First-principles data

## CaTiO3 in the perovskite structure with 2 Ba and 2 Zr substituting for Ca and Ti, respectively, per 8 f.u., one quasi-random cell, stress-free, space group Cc
r2SCAN+rVV10 results
remark: not checked against measurements
avg. bond distance for Zr: 2.075 Å
shortest Zr–ligand distance: 2.023 Å
effective coordination number (ECoN) of Zr: 5.9
largest Zr displacement magnitude u_max from ideal positions: 0.12 Å
largest O displacement magnitude u_max from ideal positions: 0.57 Å

## perovskite SrZrO3 supercell of 8 formula units with 1 Sr replaced by Bi and another 1 by Na, lowest arrangement found, stress-free, space group P1
r2SCAN+rVV10 results
remark: not checked against measurements; functionals give different space groups
avg. bond distance for Zr: 2.097 Å
shortest Zr–ligand distance: 2.027 Å
effective coordination number (ECoN) of Zr: 5.9
largest Zr displacement magnitude u_max from ideal positions: 0.12 Å
largest O displacement magnitude u_max from ideal positions: 0.58 Å